DFT results

When a Ga atom (bonded to 4 O; 3.07 Å from the defect) at an O vacancy holding two H (charge 0; as two H on metals; the missing O was bonded to 1 In, 1 Ga and 2 Zn; nearest metals Ga at 1.8 Å, Zn at 2.0 Å, In at 2.2 Å, Zn at 2.3 Å and In at 3.6 Å) in amorphous InGaZnO4 (cooled at 270 K/ps) is calculated with LAK on r2SCAN geometries (remark: such values missed their lab check; a learned potential made the glass; the sign means little, as η is near 1), the quadrupole coupling C_Q of ⁷¹Ga is 12.9 MHz.